Q: What does r²SCAN give for a Zn atom (bonded to 4 O and 1 H; to 4 O without the defect; 1.83 Å from the defect) at an O vacancy holding one H (charge -1; as H on metal; the missing O was bonded to 1 In, 1 Ga and 1 Zn; nearest metals Zn at 1.9 Å, Ga at 1.9 Å, In at 2.2 Å, Ga at 3.2 Å and In at 3.7 Å) in amorphous multicomponent oxide with In, Ga and Zn cations in a mole ratio of 3:2:1 (remark: such values missed their lab check; a learned potential made the glass; metals trap two of the electrons, and in HSE06 such forms are almost never as stable as charge +1)?
A: The nuclear quadrupole coupling constant C_Q of ⁶⁷Zn is -13.0 MHz and the quadrupolar asymmetry parameter ηQ is 0.72.

Q: What does HSE06 on r2SCAN geometries give for an O atom (of a hydroxyl; neighbours In at 2.18 Å (which has 6 O), In at 2.25 Å (6 O); H at 0.967 Å; 0.97 Å from the defect) at interstitial H (charge +1; as a hydroxyl; nearest metals In at 2.7 Å, In at 2.8 Å, In at 3.0 Å, Ga at 3.2 Å and Ga at 3.3 Å) in low-density non-crystalline InGaZnO₄ (mass density 5.53 g/cm³) (remark: such values missed their lab check; a learned potential made the glass; includes a lasting rearrangement of the glass)?
A: The C_Q(¹⁷O) is -6.91 MHz and the quadrupolar asymmetry parameter ηQ is 0.47.

Task: estimate the optB88-vdW on rev-vdW-DF2 geometries result for an ordered monolayer of the carboxylic acid C11H5F17O2 (R-COOH → RCOO* + H*, R = 1H,1H,2H,2H-perfluorodecyl, H* on a surface anion) on bare tetragonal SrTiO3(001), SrO-ended (2.2 molecules per nm², 2 per cell) (remark: this kind of calculation missed its lab check; such changes were mostly too negative).
Answer: WF shift vs. uncoated substrate (flat-band vacuum-level step) 1.61 eV

Q: What does r2SCAN ΔSCF on r2SCAN+rVV10 geometries give for a C atom (in C6H16HfN2; bonded to 3 H and C; C-C 1.53 Å) of the adsorbed product of the step O-H* + O-Hf(NEtMe)3* → (O)2Hf(NEtMe)2* + HNEtMe (earlier: Hf(NEtMe)4 binds at O-H and loses NEtMe as HNEtMe) on hydroxylated monoclinic ZrO2(001), with 7.5 bridging OH per nm² (coverage 0.93 per nm²) (remark: its lab check passed, but had no case like this; the product may have lower forms)?
A: The C 1s core ionization energy (relative to the vacuum level of the surface with no adsorbate, calibrated using one experimental peak) is 289.39 eV.

Task: estimate the r2SCAN+rVV10 result for the band of the rock of CH3 bonded to Si (mixed with the rock of CH3 bonded to Ga; 2 modes per cell) at the reacting site after the step Ga(CH3)3(g) → Ga(CH3)2* + CH3* (at two bonded surface atoms (bare Si and bare Si)) on otherwise H-covered Si(110) (1.3 nm² cell) (remark: the product may have lower forms).
Answer: contrib. of named motion to band 72 %

Q: What does LAK on r2SCAN geometries give for an O atom (bonded to 2 In and 2 Zn; 3.97 Å from the defect) at an O vacancy (charge 0; the missing O was bonded to 2 In, 1 Ga and 1 Zn; nearest metals In at 1.9 Å, Ga at 2.2 Å, Zn at 2.4 Å, In at 2.8 Å and Ga at 3.5 Å) in amorphous multicomponent oxide with In, Ga and Zn cations in a mole ratio of 2:3:1 (remark: such values missed their lab check; a learned potential made the glass)?
A: The C_Q(¹⁷O) is 2.06 MHz.

Task: estimate the LDA result for a bilayer of α-In2Se3-type Al2Te3 (fourfold side down) on α-In2Se3-type Al2Te3 (fourfold side up) sliding from AcBbA BcCaB to AcBbA CaAbC stacking (sites lettered from the bottom, anions in capitals) (remark: not checked against measurements; a change to the β form may be easier than sliding).
Answer: barrier to relative in-plane translation of the layers 19.70 meV per unit cell and sliding barrier per area ΔE/A 1.397 meV/Å^2

Q: What does r2SCAN+rVV10//rev-vdW-DF2 give for the Si₂H₆* → SiH₃SiH₂* + H* step on a CoSi(100) slab with Co/Si termination and 2.6 acac per nm² already adsorbed (1.56 nm² cell, acac: acetylacetonate) (remark: the same calculation in rev-vdW-DF2 missed its lab check on clean surfaces' barriers; the slab's lower magnetic state isn't used; the clean surface's cell may differ in width)?
A: The change in transition-state energy from the clean surface, with both energies relative to the gas is 1.83 eV.

Q: What does PBEsol ΔSCF on r2SCAN+rVV10 geometries give for a C atom (bonded to 3 H and O) of intact adsorbed MeOH on aminated monoclinic HfO2(001), with 3.8 bridging NH2 and 3.8 bridging OH per nm² (coverage 0.95 per nm²) (remark: not checked against measurements; the surface is metastable, as it has a lower form)?
A: The C 1s binding energy shift relative to C bonded to 3 H and O in gas-phase methanol is -0.80 eV.

Task: estimate the r²SCAN result for an O atom (bonded to 3 In at 2.09 to 2.14 Å) in amorphous In-Zn oxide (In:Zn = 5:1) (defect-free, quenched sample 5) (remark: such values missed their lab check; a learned potential made the glass).
Answer: C_Q(¹⁷O) 4.67 MHz and quadrupolar asymmetry parameter ηQ 0.33

Q: What does r2SCAN+rVV10 give for the band of the antisymmetric C-H stretch of CH3 bonded to Al (2 modes per cell) at the reacting site after the step AlMe3 → AlMe2* + Me* on clean Ru(0001) surface (1.0 nm² cell) (remark: such values missed their lab check in r2SCAN+rVV10; the product may have lower forms)?
A: The harmonic freq. (intensity-weighted avg.) is 3088 1/cm, the Morse-estimated fundamental ν01 is 2959 1/cm and the harmonic frequency with H replaced by D is 2284 1/cm.

Q: What does r2SCAN+rVV10 on r2SCAN geometries give for the recoil ejection of MoCl from the surface of initially adsorbate-free Mo(100) slab with Cl added at an areal density of 5.1 nm⁻² (kick along the outward normal to the group MoCl as a whole with ligands that it shared with its neighbours, which has 9 Mo-Mo and 1 Cl-Mo bonds to the surface and whose Mo lies 2.12 Å below the highest atom, 0.79 nm² cell at 0 K) (remark: the same calculation in r2SCAN missed its lab check on differences between elements' cohesive energies)?
A: The rigid separation energy of neutral MoCl from the surface (no atoms relaxed) is 8.05 eV.

Q: What does ωB97M-V//ωB97X-D3(BJ) give for the gas-phase protolysis Pt(CH3)3Cp + CH3OH → Pt(CH3O)(CH3)3 + CpH (remark: this method missed its lab check on activation energies; the saddle lies below the separated products)?
A: The enthalpy of the singlet transition state relative to the separated reactants at 298 K is 91.3 kJ mol⁻¹.

Q: What does B3LYP-D4/C-PCM give for TS2 (Sc–O bond cleavage, Sc₂O₃ model cluster ScCl₂(H₂O)-OSc(OH)₂(H₂O), aqueous F⁻ etchant) (3 further explicit waters, etchant at 1 mol/L, a path on which the metal first binds the new group; at this point: Sc-O breaks and H transfer)?
A: The Sc–O distance to the leaving group is 2.490 Å and the abs(ν_imag) is 750 1/cm.

Q: What does ωB97M-V/C-PCM//B3LYP-D4 give for the aqueous cleavage of the Si-C bond of SiF3-CH2F (a cluster model of a low-k film, as made or after a plasma) by water (3 further explicit waters, in pure water, associative path) (remark: this method missed its lab check)?
A: The Gibbs free energy barrier at 25 °C (largest rise from the reactants or any preceding minimum) is 139.0 kJ mol⁻¹ and the log10 of the reaction rate per bond in 1/s from the Eyring equation for pure water at 25 °C is -11.6.

Q: What does HSE give for the v_Ga-Hf_Ga complex in monoclinic gallium sesquioxide (on the Ga site with 4 O neighbours at a mean 1.84 Å and the Ga site with 4 O neighbours at a mean 1.84 Å, net spin 1 μB at charge -1 and 0 μB at charge -2, in a metastable form at charge -2) (remark: it has rearranged away from the named sites; one charge is never the lowest (negative U); the carrier changes its orbital on the way; the host also self-traps holes; from an extrapolated curve; such barriers missed their lab check, and real ones can be far lower)?
A: The classical activation energy for hole capture at charge -2, from the CC diagram is 0.20 eV.